DFT results

compound & case & theory & remark & result \\
\hline
an extra Cu atom in densified amorphous SiO2 & charge +2, Fermi level at mid-gap, mean over cells' lowest sites & DD-PBE0 on r²SCAN geometries & not checked against measurements; the glass is a bond-switching model & solution energy relative to an isolated Cu atom -0.13 eV \\
β-Si3N4(0001) surface terminated with 6.0 NH2 and 6.0 NH per nm² & band of the symmetric N-H stretch of hydrogen-bonded NH2 bonded to Si (the lower in wavenumber of 2 such; 2 modes per cell) at the reacting site after the step N-MoF5* + N2H4 → N-MoF4(NHNH2)* + HF (earlier: MoF6 binds at N-H and loses F as HF; one surface proton had also moved), 1.5 nm² per periodic cell & PBEsol & not checked against measurements; the product may have lower forms & per-cell infrared absorption intensity for light polarized normal to the surface 11 km/mol \\
c-Si & B-N pair (B_Si–N_Si), most stable configuration of each charge state & HSE06 & - & ΔE^f (q = -1, EF = Ev, hydrostatic, ΔV/V0 = -1.5%) -294 meV; ΔE^f (q = -1, EF = Ev, hydrostatic, ΔV/V0 = +1.5%) 278 meV; formation energy shift for q = -1 at EF = EV under -2% in-plane biaxial strain on (001), energetically preferred orientation -622 meV; change in defect formation energy at -1% strain under uniaxial stress along [110] for charge state -1, most favorable orientation, Fermi level at the VBM -266 meV; change in defect formation energy at +1% strain under uniaxial stress along [110] for charge state -1, most favorable orientation, Fermi level at the VBM -11 meV \\
gas-phase reaction ZnMe(SiH3) → Zn(SiH3) + Me & - & PBE0-D3(BJ) & - & Zn-C bond length to the leaving ligand in the reactant 1.936 angstrom; total Wiberg-Mayer bond order to the dissociating ligand 0.52; inverse compliance constant of the breaking bond 222 N/m; sum of Bader atomic charges over the leaving ligand in the reactant -0.40 e; unrelaxed electronic dissociation energy 338 kJ mol⁻¹ \\